Calculated properties

Task: estimate the BEEF-vdW + harmonic transition-state theory on rescaled rev-vdW-DF2 geometries and vibrations result for C diffusion into the Si-terminated NbSi2(10-12) surface (1.0 C atoms/nm², from its most stable site on the surface to that up to 2.15 Å deep) (remark: not checked against measurements).
Answer: log10 of the rate constant in s⁻¹ (200 °C) 0.3, log10 of the rate constant in s⁻¹ (300 °C) 2.5 and log10 of the rate constant in s⁻¹ (400 °C) 4.1

Task: estimate the hybrid DFT (HSE06) result for a carbon substitutional on arsenic in α-As2Te3 (C2/m) (on the 4i site with 3 Te neighbours at a mean 2.67 Å) (remark: a lower state may be missing; spin-orbit coupling matters here, and is left out; this method missed its lab check).
Answer: transition level above valence band (+1/0) 0.47 eV and transition level below conduction band (+1/0) 0.30 eV

Q: What does r2SCAN+rVV10 give for one Pb atom on free-standing graphene with a six-atom hole (one ring) whose 6 rim atoms each carry one H (remark: not checked against measurements)?
A: The barrier to pass through the sheet from where it lands is 1.92 eV.

Task: estimate the scalar-relativistic CCSD(T) result for an isolated pair of neutral He and Ta atoms (lowest electronic state found, classical scattering by the repulsive part of the potential, by centre-of-mass energy) (remark: not checked against measurements).
Answer: momentum-transfer cross section (at 100 eV) 1.73 Å², momentum-transfer cross section (at 300 eV) 0.894 Å², momentum-transfer cross section (at 1000 eV) 0.384 Å² and momentum-transfer cross section (at 3000 eV) 0.155 Å²

Task: estimate the r2SCAN+rVV10 result for a shorted capacitor of tetragonal (P4mm) KNbO3 (001) between TiC(001) electrodes (16 cation planes thick, ending in NbO2 below and KO above, rock-salt TiC strained to fit the film, abrupt single-domain model, polarized away from the top interface) (remark: not checked against measurements; the electrode is strained by up to 8.1%).
Answer: out-of-plane strain in the film's middle (relative to the bulk at the same in-plane lattice) -1.4 %

Q: What does r2SCAN+rVV10 give for the band of the bend of CH bonded to two C and Hf (the 6th highest in wavenumber of 6 such; 3 modes per cell) at the reacting site after the step O-Hf(C5H5)(NMe2)2* → O-HfH(C5H5)(NMe2)* + MeN=CH2 (earlier: HfCp(NMe2)3 binds at O-H and loses NMe2 as HNMe2) on α-cristobalite SiO2(101) with a single-silanol density of 4.9 nm⁻² (1.6 nm² cell) (remark: such values missed their lab check in r2SCAN+rVV10; the product may have lower forms)?
A: The harmonic wavenumber (intensity-weighted mean) is 827 cm-1 and the harmonic wavenumber with D in place of H is 641 cm-1.

Task: estimate the DFT (r2SCAN) result for a Zn atom (bonded to 4 O; 3.64 Å from the defect) at interstitial H (charge +1; as a hydroxyl; nearest metals Zn at 2.3 Å, In at 2.6 Å, In at 2.8 Å, Ga at 2.8 Å and Zn at 3.3 Å) in amorphous phase of In-Ga-Zn-O with 1:1:2 cation stoichiometry (remark: such values missed their lab check; a learned potential made the glass; the sign means little, as η is near 1).
Answer: quadrupole coupling C_Q of ⁶⁷Zn -22.7 MHz and field-gradient asymmetry η 0.92

Q: What does ωB97M-V//ωB97X-D3(BJ) give for the gas-phase dissociation C3F3 → CF2 + C2F (parent molecule: trifluoropropargyl radical) (remark: not checked against measurements)?
A: The bond dissociation energy at 0 K is 3.92 eV.

Q: What does RPBE//rev-vdW-DF2 give for CH3NC* dissociation to CH2NC* + H* on the RhAl(110) surface exposing both Al and Rh (remark: the barrier may be too low, as DFT didn't follow the whole path)?
A: The activation barrier from the adsorbed reactant is 1.67 eV.

Task: estimate the r2SCAN+rVV10//rev-vdW-DF2 result for the dissociation of adsorbed SiCl4 into adsorbed SiCl3 and Cl on Mo(111) (remark: the same calculation in rev-vdW-DF2 missed its lab check; it probably has a faster way to split; no saddle, as the path falls straight to the products; a reactant or product has no intact minimum; further bonds break past the saddle).
Answer: energy of the proposed path's top relative to the gas-phase reactant -3.01 eV

Task: estimate the r2SCAN+rVV10//rev-vdW-DF2 result for the reaction Ru(Me-amd)(CO)2* → Ru(Me-amd)(CO)* + CO* on Ru/Si-terminated CsCl-type RuSi(110) (Me-amd: N,N'-dimethylacetamidinate) (remark: the same calculation in rev-vdW-DF2 missed its lab check).
Answer: activation barrier from the adsorbed reactant 0.93 eV

Task: estimate the ωB97M-V/SMD//B3LYP-D4 with no outer waters result for [Ni(C3H3NS)(H2O)5]2+ in water (octahedral, triplet, ligand bound by 1 ring N; ligand, in any protonation state: thiazole).
Answer: Wiberg bond order from Ni to the ligand's ring N 0.23, lowest Wiberg bond order from Ni to water 0.15 and highest Wiberg bond order from Ni to water 0.16

Task: estimate the a collision-limit estimate on ωB97M-V//PBE0-D3(BJ) with Lindemann falloff result for the gas-phase reaction Ru(C6H6)(tmm) → Ru(tmm) + C6H6 (tmm: trimethylenemethane) (remark: not checked against measurements; unsure, as CCSD(T) disagrees).
Answer: log10 of an upper bound on the rate constant in s⁻¹ (300 °C, in 100 Pa of N2) -6.5

Q: What does r2SCAN ΔSCF on r2SCAN+rVV10 geometries give for an I atom (bonded to Si) of intact adsorbed SiH2I2 on Ru(0001), with a quarter layer of O in hcp hollows (2×2) (coverage 0.99 per nm²) (remark: its lab check passed, but had no case like this; at best metastable, as a reacted form is lower; a charge-transfer final state, so the main line may lie higher)?
A: The core-level I 3d5/2 binding energy (from the Fermi level, calibrated to one measured line) is 618.63 eV.

Task: estimate the r2SCAN+rVV10 result for polar Pca2₁ orthorhombic HfO2 ((001) film at +3% biaxial strain, single domain, axis 1 the long one and 3 along the polarization as counted from fluorite) (remark: not checked against measurements).
Answer: piezoelectric constant e33 -2.46 C/m², piezoelectric constant e31 -3.98 C/m², piezoelectric constant e32 -2.14 C/m², piezoelectric constant e15 -0.80 C/m² and piezoelectric constant e24 0.28 C/m²

Q: What does r2SCAN + T-matrix and Boltzmann transport give for Zr on Ga's site in zinc-blende GaP (F-43m) (charge +1, no free-carrier scattering, 1e20 defects/cm³) (remark: this method missed its lab check on dopants that give free carriers; the defect's scattering is probably a little low)?
A: The mean phonon-defect scattering rate (0.5 THz) is 0.035 ns⁻¹, the mean phonon-defect scattering rate (1 THz) is 0.66 ns⁻¹, the mean phonon-defect scattering rate (1.5 THz) is 4.7 ns⁻¹, the mean phonon-defect scattering rate (2 THz) is 33 ns⁻¹ and the mean phonon-defect scattering rate (3 THz) is 82 ns⁻¹.

Task: estimate the r2SCAN+rVV10 result for the etch step (*Ge)(*GeH)(*Si)Si(OH) + H2O(g) + H2O(g) → (*GeH)(*Si)Si(OH)2 + *GeH + H2O(g) (H2O breaking the Si-Ge back bond, with a second H2O as the proton's relay) on (100) surface of Si0.5Ge0.5 in the 2×1 reconstruction with one H at each end of every dimer (at the Si that starts bonded to O at 1.66, Si at 2.36, Ge at 2.40 and Ge at 2.47 Å, whose 2.40 Å bond breaks, 1.22 nm² cell) (remark: one random arrangement of the alloy).
Answer: Si-O distance at the transition state (a bond that the reaction forms) 1.70 Å, O-H distance at the transition state (a bond that the reaction forms) 1.02 Å, Ge-H distance at the transition state (a bond that the reaction forms) 1.81 Å, O-H distance at the transition state (a bond that the reaction breaks, shorter of two) 1.22 Å, O-H distance at the transition state (a bond that the reaction breaks, longer of two) 1.51 Å and Si-Ge distance at the transition state (a bond that the reaction breaks) 3.46 Å

Task: estimate the binary-encounter-Bethe (BEB) theory on Hartree-Fock orbitals with an ωB97M-V threshold result for gaseous ZnCl(OPh) (name: chloro(phenoxo)zinc) (remark: not checked against measurements).
Answer: total electron-impact ionization cross section at 70 eV 18.7 Å², total electron-impact ionization cross section at 100 eV 18.5 Å², total electron-impact ionization cross section at 200 eV 15.2 Å², total electron-impact ionization cross section at 500 eV 9.28 Å² and total electron-impact ionization cross section at 1000 eV 5.76 Å²

Task: estimate the LC-ωPBE-D3(BJ)/SMD//B3LYP-D4 result for the aqueous cleavage of the Si-O bond of Si(C(CH3)3)(OH)2-OSiH3 (a cluster model of a low-k film or a silane's monolayer) by OH⁻ (3 further explicit waters, etchant at 1 mol/L, associative path) (remark: this method missed its lab check; the change with temperature is unreliable).
Answer: log10 of the Eyring rate per bond in s⁻¹ (80 °C, 1 mol/L of etchant) 0.4

Task: estimate the r2SCAN-D4//PBE0-D3(BJ) result for the gas-phase reaction Al(N(CH3)2)2Br → Al(N(CH3)2)2 + Br (remark: not checked against measurements).
Answer: reaction enthalpy at 298 K 429.6 kJ/mol

Q: What does RPBE//rev-vdW-DF2 give for Pt(MeCp)(CH3)2 adsorbed on Si-terminated PtSi(011) (axes b < a < c) (remark: the same calculation in rev-vdW-DF2 missed its lab check)?
A: The formation energy (against Pt(s), CH4(g) and H2(g)) is 8.93 eV.

Task: estimate the rev-vdW-DF2 result for the reaction cyclo[CH(SiI3)CHCHCHCH]* → cyclo[CH(SiI2)CHCHCHCH]* + I* on Si-terminated TiSi(210) (axes b < c < a) (remark: not checked against measurements).
Answer: reaction energy (each species adsorbed separately) -1.33 eV

Q: What does HSE06 on r2SCAN geometries give for a Ga atom (bonded to 4 O; 3.94 Å from the defect) at an O vacancy holding one H (charge +1; as H on metal; the missing O was bonded to 2 In and 1 Zn; nearest metals In at 2.1 Å, In at 2.1 Å, Zn at 2.7 Å, Zn at 3.6 Å and Zn at 3.6 Å) in low-density a-InGaZnO4 model with ρ = 5.53 g·cm⁻³ (remark: such values missed their lab check; a learned potential made the glass)?
A: The quadrupole coupling C_Q of ⁷¹Ga is -25.1 MHz.

Q: What does DFT (r2SCAN) give for tetragonal (P42/nmc) Hf0.5Zr0.5O2 doped with 18.8 at.% Si (cation basis) (stress-free, one quasi-random Hf13Zr13Si6O64 cell) (remark: the same calculation in r2SCAN+rVV10 missed its lab check; the tetragonal cell is distorted, and is tetragonal only on average; the cell is held, and may deform if free)?
A: The mean static permittivity (at fixed strain) is 23.8, the lowest principal static permittivity (at fixed strain) is 18.1, the middle principal static permittivity (at fixed strain) is 22.3 and the highest principal static permittivity (at fixed strain) is 31.1.